DFT results

1. Ag (metallic silver), substitutional Mn, substituted fraction x = 1/27: DFT (PBE) (remark: doubtful: it includes the strain energy of another functional's geometry) substitution energy 0.5 eV
2. NaCu2 [Fd-3m], Zr substituting for Na, 1 in 8: DFT-LDA (remark: doubtful: it includes the strain energy of another functional's geometry) substitution energy -0.4 eV
3. PdNi₅ [C2/m, no. 12], (100) slab, d_slab = 15.1 Å: DFT (PBEsol) electron work function 4.7 eV
4. rock-salt chromium(III) nitride [Fm3̄m, no. 225]: DFT (PBEsol) (remark: not the ground state) unit-cell parameter a 4.061 angstrom [observed: a = 4.14 Å (fcc metal lattice, 298 K)]
5. PbGe₂C [P6̄m2, no. 187], (112̄0) slab, d_slab = 9.8 Å: r2SCAN meta-GGA electron work function 4.1 eV
6. ordered RuP₀.₅As₀.₅ [Pmn2₁, no. 31]: SevenNet-0 (machine-learned potential) (remark: without LO-TO splitting) top zone-centre optical mode 328 cm⁻¹
7. MoReS₂Te₂ [Imm2, no. 44], P replacing S (next to 2 Mo and 1 Re), substituted fraction x = 1/8: r2SCAN meta-GGA unit-cell parameter a 7.014 angstrom, unit cell dimension b 7.371 angstrom, lattice parameter c 10.30 angstrom, ⟨d⟩ from the doped site to its 3 NNs 2.361 angstrom, change in average atomic volume -0.035 %
8. ordered Ga₀.₆Al₀.₄P₀.₄As₀.₆ [Imm2, no. 44]: DFT-LDA calculated bandgap energy 1.1 eV
9. TiSi (titanium monosilicide), (010)-cut slab, thickness ≈ 8 Å, Ta substituted for the outermost Ti: DFT (PBEsol) mean nearest-neighbour (NN) spacing 2.623 angstrom, thickness d from the bottommost to the topmost atom 6.371 angstrom, distance from a substituent to the closest unsubstituted atom of the slab 2.623 angstrom
10. Mg2Hg3STe4 [Cm], neutral S-on-Te antisite (site 2 of 4), 30-atom cell, from the pure elements: DFT (PBE) ΔEf -0.1 eV
11. ZrNi2 [Fd-3m], Co substituting for Ni, 1 in 16: DFT (PBEsol) density of electronic states g(E) within roughly 0.4 eV on either side of the Fermi level 1.013 states/eV per atom
12. Nb₆AlAs [Pm3̄, no. 200], Ge replacing As, substituted fraction x = 1/4: SevenNet-0 (machine-learned potential) substitution energy 0.3 eV
13. fluorite-type cobalt disilicide, (110) slab, d_slab = 9.5 Å: PET-OMat-S (machine-learned potential) γ_surf 1.6 J m-2
14. NiZnAs₂Te₂ [Pmn2₁, no. 31], (100) slab, d_slab = 6.5 Å: DFT (PBEsol) electron work function 4.5 eV
15. Ti₄TaSiGe₆ [P2, no. 3]: DFT (PBE) density of electronic states g(E) within roughly 0.4 eV on either side of the Fermi level 0.496 states/eV per atom
16. defect chalcopyrite HgGa2Se4 [I-4], neutral Se-on-Hg antisite, 35-atom cell: HSE06@PBE calculated largest Eg near the Fermi energy 1.827 eV, calculated E_LUMO − E_HOMO 1.827 eV [observed: undoped HgGa2Se4 (I-4): band gap = 1.95 eV (300 K, unpolarized, optical absorption)]
17. black arsenic, two-dimensional (2D) nanosheet, layer count 2: r2SCAN+D3(BJ) CBM depth below vacuum 4.0 eV
18. GaNbS₂Se₂ [Pm, no. 6]: PET-OMAD-S+D3(BJ) (machine-learned potential) ΔEf -0.7 eV/atom
19. ordered Ga₀.₅Al₀.₅As₀.₂₅P₀.₇₅ [Fmm2, no. 42]: GFN1-xTB (tight binding) maximum zone-centre vibrational frequency of the computational cell 389.5 cm⁻¹, formation energy referenced to the P4̄m2 phases of GaAlP₂ and GaAlAs₂ -20.68 meV per atom
20. Hf₂ZrS₅Se [Cm, no. 8]: PBE+D3(BJ) unit-cell parameter a 13.22 angstrom, unit cell dimension b 3.631 angstrom, lattice parameter c 8.555 angstrom, crystallographic density Dx 5.740 g/cm^3, mean nearest-neighbour (NN) spacing 2.547 angstrom, conventional unit cell angle β 104.4 degrees
21. Cs₅Sr₂BiSb₂ [I4mm, no. 107], (100) slab, d_slab = 6.0 Å: PET-OMAD-S (machine-learned potential) (remark: doubtful: the cells may differ in a second way, such as a distortion that only some of them made, so their differences needn't come from the stated change) γ_surf 0.2 J m-2
22. ordered W₀.₅Mo₀.₅S₂, Ga replacing W in a sheet, 16.7% Ga doping: HSE06 hybrid DFT CBM depth below vacuum 5.3 eV
23. Sn₃SSe₅ [P31m, no. 157], two-dimensional (2D) nanosheet, layer count 2: PBE0@PBE (remark: doubtful) CBM depth below vacuum 4.8 eV
24. M'-lutetium orthotantalate: DFT (PBEsol) calculated smallest direct gap 4.318 eV
25. TaSnS₄ [P2/m, no. 10], two-dimensional (2D) nanosheet, layer count 2: PBE+D3(BJ) density of electronic states g(E) within roughly 0.2 eV on either side of the Fermi level 0.403 states/eV per atom
26. Ta3Nb [Cmmm]: DFT (PBE) wavenumber of the lowest-lying optical phonon at the Brillouin zone centre (negative if imaginary) 61.80 cm⁻¹
27. PdNiGeSi [P2₁, no. 4]: r2SCAN+rVV10 calculated bandgap energy 0.0 eV
28. Mo3B2 [P4/mbm]: DFT (PBE) cell volume per atom 11 Å³/atom
29. zircon (ZrSiO₄), (110) slab, d_slab = 9.3 Å: DFT (PBE) ionisation energy 7.8 eV
30. BiPd [P63/mmc], (11-20) surface, 6.5 Å film: DFT (PBE) electron work function 4.3 eV
31. MoAl2 [P4/mmm], neutral Al vacancy, under +0.75% of biaxial strain in the (001) plane, 48-atom cell: DFT (PBE) mean outward displacement of first-shell atoms from the defect site -0.026 angstrom, displacement d_max of the most displaced host atom 0.032 angstrom
32. sinoite (disilicon dinitride oxide), neutral N vacancy, relative to the pure elements, supercell of 30 atoms: r2SCAN+D4 (remark: doubtful: it includes the strain energy of another functional's geometry) ΔEf 6.2 eV